Computed values

At the r2SCAN+U level, NiO<sub>6</sub>OsSr<sub>2</sub> [I4/m, #87] shows a max. atomic moment of 1.74 Bohr magnetons, a spontaneous magnetization of 0.38 T, an unsigned degree of spin polarisation at E<sub>F</sub> of 100 % and an energy change from FM to the most stable non-FM ordering of 21 meV per magnetic atom.

According to r²SCAN, MnS<sub>2</sub>Zn [Pna2<sub>1</sub>, #33] has a max. atomic moment of 4.14 Bohr magnetons, a spontaneous magnetization of 0.00 T and an energy change from FM to the most stable non-FM ordering of -103 meV per magnetic atom.

At the r2SCAN+U level, Sr4MnO5 [P21/m] shows a max. atomic moment of 4.28 Bohr magnetons, a spontaneous magnetization of 0.00 T and an energy change from FM to the most stable non-FM ordering of -5 meV per magnetic atom.

At the r²SCAN level, CsEuO<sub>7</sub>Ta<sub>2</sub> [P4/mmm, #123] shows a max. atomic moment of 6.24 Bohr magnetons, a spontaneous magnetization of 0.41 T and an unsigned degree of spin polarisation at E<sub>F</sub> of 100 %.

At the r²SCAN level, GdIrPt [P4<sub>1</sub>22, #91] shows a max. atomic moment of 7.11 Bohr magnetons, a spontaneous magnetization of 1.51 T, an unsigned degree of spin polarisation at E<sub>F</sub> of 0.0 % and an energy change from FM to the most stable non-FM ordering of 13 meV per magnetic atom.

At the r²SCAN level, Al<sub>8</sub>Fe<sub>4</sub>Ni [I4/mmm, #139] shows a max. atomic moment of 0.79 Bohr magnetons, a spontaneous magnetization of 0.00 T, an unsigned degree of spin polarisation at E<sub>F</sub> of 0.0 % and an energy change from FM to the most stable non-FM ordering of -8 meV per magnetic atom.

At the r²SCAN level, Cu3GeO5 [P2/m] (remark: the magnetic order is undecided) shows a max. atomic moment of 0.61 Bohr magnetons, a spontaneous magnetization of 0.00 T and an energy change from FM to the most stable non-FM ordering of -30 meV per magnetic atom.

At the GGA-PBE level, Cl<sub>12</sub>Cs<sub>2</sub>Mn<sub>3</sub> [P-4m2, #115] shows a max. atomic moment of 3.37 Bohr magnetons, a spontaneous magnetization of 0.25 T, an unsigned degree of spin polarisation at E<sub>F</sub> of 24 % and an energy change from FM to the most stable non-FM ordering of 3 meV per magnetic atom.

At the r²SCAN level, Cu<sub>4</sub>Fe<sub>3</sub>O<sub>12</sub>Y [Im-3, #204] shows a max. atomic moment of 2.90 Bohr magnetons, a spontaneous magnetization of 0.44 T, an unsigned degree of spin polarisation at E<sub>F</sub> of 49 % and an energy change from FM to the most stable non-FM ordering of 22 meV per magnetic atom.

At the r²SCAN level, Cs2CuBeF6 [P-1] (remark: the magnetic order is undecided) shows a max. atomic moment of 0.77 Bohr magnetons, a spontaneous magnetization of 0.07 T and an energy change from FM to the most stable non-FM ordering of 0.0 meV per magnetic atom.

According to r²SCAN, As<sub>2</sub>Fe<sub>3</sub>Ni [Pm, #6] has a max. atomic moment of 3.02 Bohr magnetons, a spontaneous magnetization of 0.00 T, an unsigned degree of spin polarisation at E<sub>F</sub> of 0.0 % and an energy change from FM to the most stable non-FM ordering of -35 meV per magnetic atom.

According to r²SCAN, AgB<sub>2</sub>O<sub>6</sub>Sr<sub>2</sub> [C2/m, #12] has a max. atomic moment of 0.32 Bohr magnetons, a spontaneous magnetization of 0.00 T and an energy change from FM to the most stable non-FM ordering of -31 meV per magnetic atom.